B2 NiMn (Pm3̄m, No. 221), +4.5% uniaxial strain along [001]
functional: r²SCAN
theoretical density: 7.578 g/cm^3
mean nearest-neighbor separation: 2.531 Å
shortest Ni–X distance (X in the first shell): 2.531 Å
longest Ni–X distance (X = first-shell neighbor): 2.531 Å
avg. transverse strain εT: -2.297 %

Mo₃C₂ (C2/m, No. 12)
functional: r²SCAN
theoretical density: 8.950 g/cm^3
mean nearest-neighbor separation: 2.118 Å
lattice parameter a: 5.209 Å
unit-cell edge length b: 9.004 Å
c lattice constant: 5.238 Å
lattice parameter β (conventional cell): 109.6 deg

LiLaS2 (P-3m1)
functional: HSE
theoretical density: 3.659 g/cm^3
mean nearest-neighbor separation: 2.875 Å
lattice parameter a: 4.059 Å
c lattice constant: 6.679 Å
mean distance d_avg of the 6 nearest atoms from the La site: 2.883 Å

ZrAuZn (P63/mmc)
functional: r²SCAN
theoretical density: 11.16 g/cm^3
mean nearest-neighbor separation: 2.729 Å
lattice parameter a: 4.561 Å
c lattice constant: 5.841 Å
mean distance d_avg of the 10 nearest atoms from the Zn site: 2.880 Å

Ag₂ScGaSSe₃ (P1, No. 1)
functional: HSE
theoretical density: 4.856 g/cm^3
mean nearest-neighbor separation: 2.429 Å
lattice parameter a: 5.960 Å
unit-cell edge length b: 5.965 Å
c lattice constant: 7.147 Å
mean nearest-neighbour (NN) distance of gallium for a coordination number of 4: 2.385 Å

Mg2Rh4AlSi (P4/mmm)
functional: r²SCAN
theoretical density: 7.958 g/cm^3
mean nearest-neighbor separation: 2.583 Å
lattice parameter a: 4.232 Å
c lattice constant: 6.004 Å
mean distance d_avg of the 8 nearest atoms from the Al site: 2.617 Å

zinc blende InSb (F4̄3m, No. 216), -1% uniaxial strain along [110]
functional: r²SCAN
theoretical density: 5.601 g/cm^3
mean nearest-neighbor separation: 2.832 Å
shortest In–X distance (X in the first shell): 2.832 Å
longest In–X distance (X = first-shell neighbor): 2.838 Å
avg. transverse strain εT: 0.288 %
expt.: unstrained InSb (F-43m): density 5.789 g/cm³ (single crystal, 293 K)

IrPtCuAl (Pmmm, No. 47)
functional: r²SCAN
theoretical density: 14.79 g/cm^3
mean nearest-neighbor separation: 2.588 Å
lattice parameter a: 3.056 Å
unit-cell edge length b: 4.177 Å
c lattice constant: 4.203 Å
mean distance d_avg of the 12 nearest atoms from the Ir site: 2.716 Å

CsKPdO₂ (C2/m, No. 12)
functional: r²SCAN
theoretical density: 5.522 g/cm^3
mean nearest-neighbor separation: 2.386 Å
lattice parameter a: 9.963 Å
unit-cell edge length b: 6.174 Å
c lattice constant: 6.381 Å
lattice parameter β (conventional cell): 107.9 deg

Hg₂Mg₃S₃Te₂ (R3m, No. 160)
functional: r²SCAN
theoretical density: 4.932 g/cm^3
mean nearest-neighbor separation: 2.553 Å
lattice parameter a: 4.281 Å
c lattice constant: 52.53 Å
mean distance d_avg of the 4 nearest atoms from the Mg site: 2.595 Å

In₂Ga₄SbP₅ (Cm, No. 8)
functional: r²SCAN
theoretical density: 4.673 g/cm^3
mean nearest-neighbor separation: 2.421 Å
lattice parameter a: 21.01 Å
unit-cell edge length b: 4.001 Å
c lattice constant: 6.638 Å
lattice parameter β (conventional cell): 90.33 deg

cubic InN, +2% uniaxial strain along [110]
functional: r²SCAN
theoretical density: 6.783 g/cm^3
mean nearest-neighbor separation: 2.169 Å
shortest N–X distance (X in the first shell): 2.169 Å
longest N–X distance (X = first-shell neighbor): 2.175 Å
avg. transverse strain εT: -0.655 %
expt.: unstrained InN (cubic, F-43m): density 6.97 g/cm³ (X-ray)

YClIBr (C2)
functional: HSE06+D3
theoretical density: 3.519 g/cm^3
mean nearest-neighbor separation: 2.774 Å
lattice parameter a: 7.343 Å
unit-cell edge length b: 12.21 Å
c lattice constant: 7.229 Å
lattice parameter β (conventional cell): 105.4 deg

InSc2Hf (P4/mmm)
functional: r²SCAN
theoretical density: 6.983 g/cm^3
mean nearest-neighbor separation: 3.121 Å
lattice parameter a: 3.291 Å
c lattice constant: 8.414 Å
mean distance d_avg of the 12 nearest atoms from the In site: 3.167 Å

ScGaWO₆ (P3̄1c, No. 163)
functional: HSE
theoretical density: 6.748 g/cm^3
mean nearest-neighbor separation: 1.943 Å
lattice parameter a: 5.099 Å
c lattice constant: 8.621 Å
mean nearest-neighbour (NN) distance of gallium for a coordination number of 6: 2.031 Å

Au₂HgGeTe₄ (I4̄2m, No. 121)
functional: r²SCAN
theoretical density: 7.714 g/cm^3
mean nearest-neighbor separation: 2.700 Å
lattice parameter a: 6.394 Å
c lattice constant: 12.40 Å
mean distance d_avg of the 4 nearest atoms from the Au site: 2.719 Å